{"formula": "strontium platinum oxide (SrPtO3)", "sg": "Imma", "xc": "MACE-MPA-0 (machine-learned potential)", "remark": "doubtful: the cell is unstable against strain in DFT", "bulk modulus [GPa]": 137}
{"formula": "wolframite InTaO4", "sg": "P2/c", "xc": "DFT-PBEsol", "bulk modulus [GPa]": 181, "measured": "bulk modulus 179 GPa (wolframite)"}
{"formula": "Mg3PBrI2", "sg": "Pm", "xc": "MACE-MPA-0+D3(BJ) (machine-learned potential)", "bulk modulus [GPa]": 24}
{"formula": "Mo2PtAu intermetallic", "sg": "Cmmm", "xc": "MACE-MPA-0 (machine-learned potential)", "bulk modulus [GPa]": 271}
{"formula": "La4RuIrAg2", "sg": "Pm", "xc": "DFT-PBEsol", "bulk modulus [GPa]": 57}
{"formula": "MgCdZn2S4", "sg": "I-42m", "xc": "PET-OMAD-S+D3(BJ) (machine-learned potential)", "bulk modulus [GPa]": 71}
{"formula": "BaAlAu2Zn intermetallic", "sg": "I-4m2", "xc": "DFT-PBEsol", "bulk modulus [GPa]": 69}
{"formula": "strontium magnesium copper arsenide (SrMgCu2As2)", "sg": "P-3m1", "xc": "DFT (r2SCAN)", "bulk modulus [GPa]": 71}
{"formula": "cesium lead bromide (Cs2PbBr4)", "sg": "C2/m", "xc": "PET-OMat-S (machine-learned potential)", "bulk modulus [GPa]": 10}
{"formula": "sodium lithium thallium iodide (Na2LiTlI4)", "sg": "Cmmm", "xc": "DFT (LDA)", "bulk modulus [GPa]": 22}
{"formula": "ZrTi2CdIn2", "sg": "I4/mmm", "xc": "PET-OMat-S (machine-learned potential)", "bulk modulus [GPa]": 89}
{"formula": "YZnBC", "sg": "P4/nmm", "xc": "DFT-PBEsol", "bulk modulus [GPa]": 129}
{"formula": "ScNi4Ga intermetallic", "sg": "Cmmm", "xc": "MACE-MPA-0 (machine-learned potential)", "bulk modulus [GPa]": 147}
{"formula": "Y2Ga3Al3", "sg": "Pmmm", "xc": "hybrid DFT (HSE06)", "bulk modulus [GPa]": 74}
{"formula": "RhPt3Zn4 intermetallic", "sg": "P4/mmm", "xc": "hybrid DFT (HSE06)", "bulk modulus [GPa]": 189}
{"formula": "Ir2CdGa intermetallic", "sg": "P4/mmm", "xc": "DFT-PBEsol", "bulk modulus [GPa]": 209}
{"formula": "Lu2SSe2", "sg": "Immm", "xc": "DFT (LDA)", "bulk modulus [GPa]": 54}
{"formula": "BaSbAs", "sg": "Amm2", "xc": "DFT-PBEsol", "bulk modulus [GPa]": 32}
{"formula": "Y2CS", "sg": "P63/mmc", "xc": "DFT-PBEsol", "bulk modulus [GPa]": 112}
{"formula": "Ta2NiAu intermetallic", "sg": "P4mm", "xc": "SevenNet-0 (machine-learned potential)", "remark": "doubtful: it relaxed to a cell whose proportions differ from the given one's by over 8%", "bulk modulus [GPa]": 203}
{"formula": "Ir3Ni intermetallic", "sg": "R-3m", "xc": "DFT (r2SCAN)", "remark": "doubtful", "bulk modulus [GPa]": 326}
{"formula": "Lu2C3N6", "sg": "C2/m", "xc": "PET-OMAD-S (machine-learned potential)", "bulk modulus [GPa]": 98}
{"formula": "Zr3Cu2NiGa3 intermetallic", "sg": "P-62m", "xc": "DFT-PBEsol", "bulk modulus [GPa]": 144}
{"formula": "SrBaNI", "sg": "P-3m1", "xc": "vdW-DF-cx", "bulk modulus [GPa]": 48}